the study of a defect (r2SCAN+rVV10, against HSE06's band edges) run on Bi2OSe2 (P4/nmm, #129), calcium replacing bismuth finished: defect's formation energy in mid-gap, under the growth that favours it = 0.08 eV
the study of a defect (r2SCAN, against HSE06's band edges) run on Al2GeTe (I-42d, #122), beryllium replacing aluminum finished: defect's formation energy in mid-gap, under the growth that favours it = 0.73 eV
the study of a defect (r2SCAN, against HSE06's band edges) run on ordered Ga0.5Al0.5Sb (R3m, #160), calcium replacing gallium finished: defect's formation energy in mid-gap, under the growth that favours it = 1.84 eV, defect's formation energy in mid-gap on its cheapest site, under the growth that favours it = 1.84 eV
the study of a defect (r2SCAN+rVV10, against HSE06's band edges) run on Bi4SiSe7 (P-3m1, #164), arsenic in an interstitial position finished: defect's formation energy in mid-gap, under the growth that favours it = 0.16 eV, interstitial's formation energy in mid-gap, from its element = 0.07 eV
the study of a defect (r2SCAN, against HSE06's band edges, with one trapped carrier's self-interaction removed) run on Ga3Sr3SbSi2O14 (P321, #150), sodium in an interstitial position finished: defect's formation energy in mid-gap, under the growth that favours it = 0.59 eV, interstitial's formation energy in mid-gap, from its element = -0.91 eV
the study of a defect (r2SCAN, against HSE06's band edges) run on La2Ti2O7 (P21), Ru on Ti's site finished: defect's formation energy in mid-gap, under the growth that favours it = -0.09 eV
the study of a defect (r2SCAN, against HSE06's band edges) run on ordered In1.5Al0.5O3 (R-3, #148), magnesium in an interstitial position finished: defect's formation energy in mid-gap, under the growth that favours it = 0.52 eV, interstitial's formation energy in mid-gap, from its element = -2.65 eV
the study of a defect (r2SCAN+rVV10, against HSE06's band edges) run on ordered Mg0.5Zn0.5Se (P-4m2, #115), arsenic replacing selenium finished: defect's formation energy in mid-gap, under the growth that favours it = 1.08 eV
the study of a defect (r2SCAN, against HSE06's band edges) run on ordered Ga0.25Al1.75O3 (R-3, #148), nitrogen in an interstitial position finished: defect's formation energy in mid-gap, under the growth that favours it = 7.97 eV, interstitial's formation energy in mid-gap, from its element = 6.94 eV
the study of a defect (r2SCAN, against HSE06's band edges, with one trapped carrier's self-interaction removed) run on ZrO2 (Pca21), La on Zr's site finished: defect's formation energy in mid-gap, under the growth that favours it = 0.77 eV
the study of a defect (r2SCAN+rVV10, against HSE06's band edges) run on CdIn4As4S (R3m), interstitial Ni finished: defect's formation energy in mid-gap, under the growth that favours it = 1.31 eV, interstitial's formation energy in mid-gap, from its element = 1.10 eV
the study of a defect (r2SCAN, against HSE06's band edges, with one trapped carrier's self-interaction removed) run on Gd2S3-type yttrium oxide, zinc replacing yttrium finished: defect's formation energy in mid-gap, under the growth that favours it = 0.98 eV
the study of a defect (r2SCAN+rVV10, against HSE06's band edges, with one trapped carrier's self-interaction removed) run on Ra4GeSiS8 (Pmc21), Rb on Ra's site finished: defect's formation energy in mid-gap, under the growth that favours it = -0.44 eV
the study of a defect (r2SCAN, against HSE06's band edges, with one trapped carrier's self-interaction removed) run on Bi2La4O9 (P1, #1), zinc replacing bismuth finished: defect's formation energy in mid-gap, under the growth that favours it = 0.64 eV
the study of a defect (r2SCAN+rVV10, against HSE06's band edges) run on ordered Sb2Se2.25S0.75 (P-1, #2), arsenic replacing selenium finished: defect's formation energy in mid-gap, under the growth that favours it = 0.60 eV
the study of a defect (r2SCAN, against HSE06's band edges) run on Cd2HgO3 (R-3m, #166), potassium replacing mercury finished: defect's formation energy in mid-gap, under the growth that favours it = 2.59 eV, defect's formation energy in mid-gap on its cheapest site, under the growth that favours it = 2.59 eV